Computed values

## (Zn, Si) co-doped layered hexagonal GaN with 16.7% Zn and 16.7% Si on the cation sites, layers held flat, cell and ions relaxed to zero stress, single Ga$_{32}$Zn$_8$Si$_8$N$_{48}$ SQS cell
DFT-PBEsol results
remark: not checked against measurements
energy relative to the wurtzite-type (B4) structure: 448.6 meV per formula unit

## (Mg, Hf) co-doped layered hexagonal GaN with 8.33% Mg and 8.33% Hf on the cation sites, layers held flat, cell and ions relaxed to zero stress, single Ga$_{40}$Mg$_4$Hf$_4$N$_{48}$ SQS cell
r2SCAN+rVV10 results
remark: not checked against measurements
energy relative to the wurtzite-type (B4) structure: 340.3 meV per formula unit

## rs-AlN with 33.3 cation% Mg and 16.7 cation% Ta, cell and ions relaxed to zero stress, single Al$_{24}$Mg$_{16}$Ta$_8$N$_{48}$ SQS cell
DFT-r2SCAN results
remark: the same calculation in r2SCAN+rVV10 missed its lab check
energy relative to the wurtzite-type (B4) structure: 48.0 meV per formula unit

## rock salt AlN with Sc on 8.33% of the cation sites, stress-free, one quasi-random Al44Sc4N48 cell
HSE06 on r2SCAN+rVV10 geometries results
remark: the same calculation in r2SCAN+rVV10 missed its lab check
energy relative to the wurtzite-type (B4) structure: 244.3 meV per formula unit

## B1-phase Al$_{0.75}$Sc$_{0.25}$N with Y occupying 12.5% of cation sites, cell and ions relaxed to zero stress, single Al$_{30}$Sc$_{12}$Y$_6$N$_{48}$ SQS cell
r2SCAN+rVV10 results
remark: this method missed its lab check
energy relative to the wurtzite-type (B4) structure: 178.6 meV per formula unit

## rock salt AlN with Sc on 33.3% of the cation sites, stress-free, one quasi-random Al32Sc16N48 cell
DFT (LDA) results
remark: the same calculation in r2SCAN+rVV10 missed its lab check
energy relative to the wurtzite-type (B4) structure: -44.8 meV per formula unit

## rs-ZnO with 25 cation% Li and 25 cation% Sc, cell and ions relaxed to zero stress, single Zn$_{24}$Li$_{12}$Sc$_{12}$O$_{48}$ SQS cell
DFT-r2SCAN results
remark: the same calculation in r2SCAN+rVV10 missed its lab check
energy relative to the wurtzite-type (B4) structure: -94.3 meV per formula unit

## Si-doped rocksalt Al$_{0.75}$Sc$_{0.25}$N with Si on 6.25% of cation sites and charge-compensating cation vacancies on 2.08%, cell and ions relaxed to zero stress, single Al$_{32}$Sc$_{12}$Si$_3$N$_{48}$ SQS cell
r2SCAN+rVV10 results
remark: this method missed its lab check
energy relative to the wurtzite-type (B4) structure: 181.4 meV per formula unit

## AlN in the zinc blende structure with beryllium occupying 6.25% of the cation sites and compensating vacancies at 2.08% of the nitrogen sites, cell and ions relaxed to zero stress, single Al$_{45}$Be$_3$N$_{47}$ SQS cell
DFT-r2SCAN results
remark: not checked against measurements
energy relative to the wurtzite-type (B4) structure: 28.1 meV per formula unit

## ZnO, layered hexagonal, buckling suppressed by constraint, Be dopant on 16.7% of cation sites, cell and ions relaxed to zero stress, single Zn$_{40}$Be$_8$O$_{48}$ SQS cell
r2SCAN+rVV10 results
remark: not checked against measurements
energy relative to the wurtzite-type (B4) structure: 170.4 meV per formula unit

## rock salt AlN with Hf on 18.8% of the cation sites and compensating vacancies on 6.25% of the cation sites, stress-free, one quasi-random Al36Hf9N48 cell
r2SCAN+rVV10 results
remark: this method missed its lab check
energy relative to the wurtzite-type (B4) structure: 150.3 meV per formula unit

## rock salt Al0.75Sc0.25N with Ca on 2.08% of the cation sites and Hf on 2.08% of the cation sites, stress-free, one quasi-random Al34Sc12HfCaN48 cell
r2SCAN+rVV10 results
remark: this method missed its lab check
energy relative to the wurtzite-type (B4) structure: 162.3 meV per formula unit

## rock salt Al0.75Sc0.25N with Y on 16.7% of the cation sites, stress-free, one quasi-random Al28Sc12Y8N48 cell
HSE06 on r2SCAN+rVV10 geometries results
remark: the same calculation in r2SCAN+rVV10 missed its lab check
energy relative to the wurtzite-type (B4) structure: 159.5 meV per formula unit

## B3-type AlN with Y at 8.33% cation-site occupancy, cell and ions relaxed to zero stress, single Al$_{44}$Y$_4$N$_{48}$ SQS cell
HSE06 on r2SCAN+rVV10 geometries results
remark: not checked against measurements
energy relative to the wurtzite-type (B4) structure: 95.5 meV per formula unit

## Ga$_{0.75}$Sc$_{0.25}$N, layered hexagonal, buckling suppressed by constraint, Lu dopant on 8.33% of cation sites, cell and ions relaxed to zero stress, single Ga$_{32}$Sc$_{12}$Lu$_4$N$_{48}$ SQS cell
r2SCAN+rVV10 results
remark: not checked against measurements
energy relative to the wurtzite-type (B4) structure: 213.5 meV per formula unit

## B1-phase AlN with In occupying 4.17% of cation sites, cell and ions relaxed to zero stress, single Al$_{46}$In$_2$N$_{48}$ SQS cell
r2SCAN+rVV10 results
remark: this method missed its lab check
energy relative to the wurtzite-type (B4) structure: 356.7 meV per formula unit